First-principles data

When a two-dimensional crystal of ordered In0.75Ga0.25Te (+1.5% uniaxial strain along a shortest lattice vector, other dimensions held) is calculated with r²SCAN, the mean electron effective mass is 0.19 m_e. We ran r²SCAN on ordered Mg0.5Cd0.5S (No. 115) and found that its mean electron effective mass is 0.24 m_e. When YGaBr6 (yttrium gallium bromide) (No. 225) is calculated with r²SCAN, the mean electron effective mass is 0.28 m_e. We ran GGA-PBEsol on Ba3SrPb2O8 (Amm2) and found that its mean electron effective mass is 0.42 m_e. We ran r2SCAN+D3(BJ) on C6H6IP (No. 11) and found that its mean electron effective mass is 1.30 m_e. When K2SI3Br3 (No. 42) is calculated with r2SCAN+D3(BJ), the mean electron effective mass is 0.31 m_e. We ran r²SCAN on Cs5HF4 (C2/m) (remark: doubtful) and found that its mean electron effective mass is 0.65 m_e. When C9H9ClN2O2 (P-1) (+2.4% biaxial strain in the (001) plane) is calculated with r2SCAN+D3(BJ)-ATM, the mean electron effective mass is 2.70 m_e. We ran GGA-PBEsol on Al7InAs7P (No. 8) (+3% biaxial strain in the (100) plane, other dimensions held) and found that its mean electron effective mass is 0.08 m_e. We ran GGA-PBEsol on ScSiNO2 (No. 74) and found that its mean electron effective mass is 0.85 m_e. When tetragonal WNiSr2O6 (+1% uniaxial strain along [001]) is calculated with vdW-DF-cx (remark: doubtful), the mean electron effective mass is 0.70 m_e. When ordered Sn0.125Ge0.125Si0.75 (No. 82) (+2.4% biaxial strain in the (100) plane, other dimensions held) is calculated with GGA-PBEsol, the mean electron effective mass is 0.27 m_e.